Computed values

Compound & Symmetry & System & Method & Remark & Result \\
\hline
Ca2BiF & P4/nmm & (100) surface, 11.6 Å film & SevenNet-0 (machine-learned potential) & - & surface energy σ 0.34 J m⁻² \\
PtCu$_2$ & - & (001) slab, around 11 angstroms thick, outermost copper swapped out for silver & r2SCAN meta-GGA & - & E$_{vac}$ − E$_F$ 4.98 eV \\
HfZr$_2$NbN$_4$ & I-4m2 & neutral antisite niobium on the zirconium sublattice (site 1 of 2), 32-atom simulation cell, with respect to the elemental phases & PET-MAD-S 1.6 (machine-learned potential) & - & defect formation energy 1.62 eV \\
SnPt3S8 & P-3m1 & - & DFT-LDA & doubtful: it includes the strain energy of another functional's geometry & E$_f$ -0.54 eV/atom \\